Hf5Rh4Zn (space group P4/mmm), (110) surface, 9.3 Å film by HISS (remark: doubtful: it includes the strain energy of another functional's geometry) → surface energy 1.6 J/m^2
Na3LiMn2Br4Cl4 (space group Pm, No. 6) by SCAN (remark: doubtful) → conduction-band effective mass 2.16 mₑ
FeCoNi (space group Pnma, No. 62) by DFT-r2SCAN → formation enthalpy 0.0 eV/atom
V5W11 (space group P4/mmm, No. 123), neutral W vacancy (site 4 of 4), 32-atom cell by DFT-HSE06 → density of states N(E) averaged over approximately EF ± 0.4 eV 0.495 states/eV per atom
Mg2Rh4SnGe (space group P4/mmm, No. 123), neutral Ge antisite on the Mg site (14-fold site), 32-atom cell, from the pure elements by DFT-HSE06 (remark: doubtful: it includes the strain energy of another functional's geometry) → formation energy 1.7 eV
Hf2Ta2WC5 (space group R-3m, No. 166), neutral W vacancy, 40-atom cell by DFT-r2SCAN → average outward displacement of the defect's nearest neighbors 0.035 Å, greatest distance moved by any host atom 0.095 Å
NiGe (space group P6/mmm, No. 191), (10-10) facet, 10.0 Å film by DFT-PBEsol → surface energy 1.6 J/m^2
CsMnVCl6 (space group P312) by r2SCAN+rVV10 (remark: doubtful: the run may have ended in a false, metastable or unconverged electronic or spin state) → density of states N(E) averaged over approximately EF ± 0.2 eV 0.629 states/eV per atom, spin polarization ratio near the Fermi energy 100 %
BeO (space group F-43m, No. 216), (110) facet, 5.4 Å film by DFT-PBEsol → conduction band minimum below the vacuum level 1.6 eV; vs expt.: BeO (P63mc): electron affinity 1.5 eV
pyrochlore Ca2Ta2O7, Ge at the O position (next to 4 Ca), 1 in 28 by MS-PBEl → calculated widest gap in the density of states around EF 1.908 eV, calculated E_gap (HOMO-LUMO) 0.166 eV
SnSi4 (space group Imma) by PBEsol0 → calculated widest gap in the density of states around EF 1.286 eV, calculated E_gap (HOMO-LUMO) 1.286 eV
half-Heusler LiMgN by DFT-r2SCAN → V/N 10 Å^3/atom
CdAlSbS (space group R3m, No. 160), (11-20) facet, 10.6 Å film by rev-vdW-DF2 → conduction band minimum below the vacuum level 4.3 eV
La7Bi2SbN2 (space group I4/mmm), neutral La vacancy (site 1 of 3), 24-atom cell, from the pure elements by DFT-HSE06 (remark: doubtful: it includes the strain energy of another functional's geometry) → formation energy 0.4 eV
Sc8Hf2Zr (space group P-1, No. 2), (110) facet, 8.6 Å film by DFT (LDA) → density of states N(E) averaged over approximately EF ± 0.2 eV 1.690 states/eV per atom
Pt3Al2 (space group P6_3/mmc, No. 194) by PET-OMat-S (machine-learned potential) → lowest ω_opt(Γ) (< 0 if imaginary) -29.52 cm-1
Ti3WRu2 (space group P4/mmm), (110) surface, 4.3 Å film by DFT-HSE06 → vacuum work function 4.1 eV
CdZnPb2As4 (space group I-4, No. 82) by DFT-HSE06 → density of states N(E) averaged over approximately EF ± 0.4 eV 0.047 states/eV per atom
L12 Fe3Ga (space group Pm-3m, No. 221), In at the Ga position, 1 in 8 by r2SCAN+rVV10 → density of states N(E) averaged over approximately EF ± 0.4 eV 0.458 states/eV per atom, spin polarization ratio near the Fermi energy -44.11 %, net spin magnetization integrated over the cell 58.47 Bohr magnetons, maximum site-projected spin moment 2.619 Bohr magnetons
Au2PdSn (space group I-4m2, No. 119) by MACE-MPA-0 (machine-learned potential) → formation enthalpy -0.2 eV/atom
Mg4Pd3Au (space group R-3m, No. 166), (11-20) facet, 11.2 Å film by r2SCAN+D3(BJ)-ATM → density of states N(E) averaged over approximately EF ± 0.2 eV 0.343 states/eV per atom
CaIr2RhAl4 (space group R-3m), (10-10) surface, 4.9 Å film by DFT (LDA) (remark: doubtful: it includes the strain energy of another functional's geometry) → surface energy 2.0 J/m^2
BaBi2F12 (space group P-1), neutral F vacancy (site 3 of 6), 30-atom cell, from the pure elements by rVV10 → formation energy 1.9 eV
Hg2Zn3CdS2Se4 (space group P1, No. 1) by DFT-r2SCAN → calculated E_gap 0.8 eV
VPd7 (space group I4/mmm, No. 139), (100) facet, 3.9 Å film by HSEsol → vacuum work function 4.8 eV
Ta3Pt4 (space group I4/mmm), (110) surface, 4.7 Å film by r2SCAN+SOC (remark: doubtful) → density of states N(E) averaged over approximately EF ± 0.2 eV 0.600 states/eV per atom
BaCrO4 (space group Pnma, No. 62), W at the Cr position, 1 in 8 by DFT-r2SCAN (remark: doubtful: two programs disagree under PBEsol) → substitution energy E_sub -1.3 eV
Ag2GaS3 (space group Cc), Se substituting for S (site 3 of 3), 1 in 24 by DFT-HSE06 → density of states N(E) averaged over approximately EF ± 0.4 eV 0.429 states/eV per atom
NaGaSe2 (space group I-42d) by WC → conduction-band effective mass 0.20 mₑ
2H-WS2 by rVV10 → Hill-averaged shear modulus GH 39.15 GPa, E_VRH 96.52 GPa, C11 226.7 GPa, C12 53.20 GPa, C13 12.98 GPa, C33 57.68 GPa; vs expt.: WS2 (P63/mmc): Young's modulus 302.4 GPa (monolayer)
CdZn3S3Te (space group R3m, No. 160), neutral Te antisite on the Zn site, 32-atom cell by DFT-HSE06 → calculated widest gap in the density of states around EF 1.474 eV, calculated E_gap (HOMO-LUMO) 1.474 eV
InGa7As3Sb5 (space group Pm, No. 6), S at the Sb position (site 5 of 5), 1 in 10 by DFT-r2SCAN → calculated E_gap (HOMO-LUMO) 0.000 eV